Simulation summary

Q: What does optPBE-vdW give for Hg3Se2Te (P3m1, #156)?
A: The volume is 33 A^3/atom.

Task: estimate the PBEsol result for Ti6WMoC4 (R3m).
Answer: mean density of states in a window of roughly ±0.4 eV centred on EF 0.758 states/eV per atom